PBEsol gives ScTe (11-20) (space group P6_3/mmc) (10.2-Å-thick slab) a surface energy of 0.82 J/m2.
vdW-DF3-opt2 predicts that Hf6Zn7 (10-11) (space group R-3m) (4.4-Å-thick slab) (remark: doubtful: it includes the strain energy of another functional's geometry) has a surface energy of 1.93 J/m2.
r2SCAN+D4 predicts that the (110) surface of CuBi3O6 (space group P2/m) (9.5 Å film) has a surface energy of 0.61 J/m2.
r2SCAN gives CmCl3 (10-10) (space group P6_3/m) (19.1-Å-thick slab) a surface energy of 0.15 J/m2.
LDA gives ordered Zr0.75Ti0.25N (100) (space group I4/mmm) (4.5-Å-thick slab) (remark: doubtful: it includes the strain energy of another functional's geometry) a surface energy of 1.82 J/m2.
MACE-MPA-0 (machine-learned potential) predicts that CoNiSi (001) (space group Pnma) (10.5-Å-thick slab) has a surface energy of 2.29 J/m2.
r2SCAN predicts that BaMg2Au (11-20) (space group R3m) (7.2-Å-thick slab) has a surface energy of 0.60 J/m2.
HSE06 gives Sr2Cu (010) (space group C2/m) (4.3-Å-thick slab) (remark: doubtful: it includes the strain energy of another functional's geometry) a surface energy of 0.49 J/m2.